| Compound | Symmetry | System | Method | Remark | Result | experiment |
|---|---|---|---|---|---|---|
| MoP | Pnma, no. 62 | - | PET-OMAD-S (machine-learned potential) | - | shear modulus (Hill average) 118.1 GPa; Young's modulus (Hill average) 296.5 GPa; energy relative to the WC type structure 88.14 meV/atom; Poisson's ratio (Hill average) 0.255; longitudinal speed of sound in a polycrystal 6.952 km/s; transverse speed of sound in a polycrystal 3.985 km/s | - |
| YScInN3 | P3m1, no. 156 | -2.25% biaxial strain in (10-10), no Poisson relaxation | SG4 | - | energy relative to the unstrained cell 19.46 meV/atom; mean in-plane stress, positive in tension -11.31 GPa | - |
| TaMo8 | I4/mmm, no. 139 | - | HSE12 | - | lowest optical phonon at the zone centre (negative if imaginary) 133.6 cm⁻¹ | - |
| NbPd2Al | P4/mmm, no. 123 | under an applied pressure of 6 GPa | HISS | - | density of states within about 0.2 eV of the Fermi level 0.430 states/eV per atom; mean Fermi velocity 6.142 10⁵ m/s | - |
| SiGe | P63mc, no. 186 | +1% biaxial strain in (10-10), no Poisson relaxation | GFN1-xTB (tight binding) | - | calculated band gap 0.41 eV | Si0.5Ge0.5 (alloy, amorphous): optical gap = 1.43 eV (film, hydrogenated a-Si,Ge:H, about 50 at.% Ge, magnetron sputtered, Tauc plot) |
| FePt4Ni4 | I4/mmm, no. 139 | - | HSE06 hybrid DFT | doubtful | volume 13.3 Å³ per atom | - |
| Sr2AgAs | R-3m, no. 166 | - | PET-OMat-S (machine-learned potential) | - | lowest optical phonon at the zone centre (negative if imaginary) 60.66 cm⁻¹; mean lattice thermal conductivity at 300 K 0.877 W/(m K); lattice thermal conductivity across the c axis at 300 K 0.961 W/(m K); lattice thermal conductivity along the c axis at 300 K 0.709 W/(m K); mean lattice thermal conductivity at 300 K with a single isotope of each element 0.879 W/(m K) | - |
| TaCu2 | Immm, no. 71 | - | HSE06 hybrid DFT | - | calculated band gap 0.00 eV | - |